α-beryllium oxide, Ga-for-Be substitution, at the chemical potential limit most favorable to the defect by r²SCAN with HSE06 band edges -> defect formation energy at mid-gap 2.15 eV
beryllium carbide(331) surface (Fm-3m), Be-terminated, with C beneath, from the bulk band edges by hybrid DFT (HSE06) -> ionization energy 4.60 eV
SrPdIn<sub>4</sub>(010) surface (Cmcm), In-terminated, with Sr beneath by DFT (r2SCAN) -> work function 3.62 eV
ZrP<sub>2</sub>S<sub>6</sub> (P4<sub>2</sub>/m), F-for-S substitution, on the 4j site with fractional coordinates 0.18, 0.84, 0 by r²SCAN with HSE06 band edges -> (+1/−1) defect level above the top of the valence band 1.51 eV, (+1/−1) defect level below the bottom of the conduction band 1.00 eV
Sc3GaC (Pm-3m), (110) surface, ending in half a plane of Sc over ScGaC by DFT (r2SCAN) -> mean in-plane tensile surface stress 1.3 N/m
thorium nitride bromide (P4/nmm), Nb-for-Th substitution, at the chemical potential limit most favorable to the defect by r²SCAN+rVV10 with HSE06 band edges -> defect formation energy at the valence band maximum (q = +1) -0.31 eV, defect formation energy at the valence band maximum (q = 0) 1.52 eV, defect formation energy at the valence band maximum (q = -1) 4.86 eV, defect formation energy at the valence band maximum (q = -2) 8.65 eV, defect formation energy at the valence band maximum (q = -3) 12.91 eV
CsTaB<sub>2</sub>O<sub>6</sub> (Pmn2<sub>1</sub>), interstitial B by r²SCAN with HSE06 band edges (remark: further charges may be stable) -> unpaired-electron count n<sub>unp</sub> at a net charge of +3 0.00, unpaired-electron count n<sub>unp</sub> at a net charge of +2 1, unpaired-electron count n<sub>unp</sub> at a net charge of +1 0.00
Sc5Se8 (C2/m), (20-1) surface, ending in half a plane of Sc over 3 Se by r²SCAN+rVV10 -> vertical relaxation of surface scandium (negative towards the centre of the slab) -0.38 Å
LaCuTeS (P2<sub>1</sub>/c), Mg-for-La substitution by r²SCAN with HSE06 band edges -> acceptor ionization energy (0/−1) 0.01 eV, (0/−1) defect level below the bottom of the conduction band 1.05 eV
Cu<sub>2</sub>RuO<sub>5</sub> (P4mm) by r²SCAN+rVV10 -> magnetization M 0.00 μ_B/atom
lanthanum oxyselenide(0001) surface (P-3m1), O-terminated, with La beneath, from the bulk band edges by hybrid DFT (HSE06) -> electron affinity (EA) 1.49 eV
GeS<sub>1−x</sub>Se<sub>x</sub> (x = 0.375) (Pnma), configurationally random alloy by hybrid DFT (HSE06) -> theoretical energy gap including spin-orbit interaction 1.55 eV, theoretical E<sub>g</sub> bowing factor 0.03 eV